First-principles data

Crystal  System  Theory  Remark  Mean Bader charge of the Si bonded to it (before the kick) [e]
Si(110), with one H on each top Si atom, then modified (added H: 1.6 per nm²)  recoil ejection of H from the surface, kick along the outward normal to the H atom, which has 1 H-Si bond to the surface and is outermost, 1.25 nm² cell at 0 K  DFT-r2SCAN  Bader's method divides the host's own bonds unreliably  1.33